Compound  Space group  Case  Functional  Remark  Result
trigonal ScHf2N3  P-3m1, No. 164  Hf-site vanadium, on 1 of 8 sublattice sites  r2SCAN meta-GGA  doubtful  density of states within about 0.4 eV of the Fermi energy 0.238 states/eV per atom; net μ_spin per cell 2.193 Bohr magnetons; largest local magnetic moment (spin contribution) 1.940 Bohr magnetons
orthorhombic Sr2Cu3O5  Cmmm, No. 65  -  r2SCAN+SOC  -  density of states within about 0.4 eV of the Fermi energy 0.257 states/eV per atom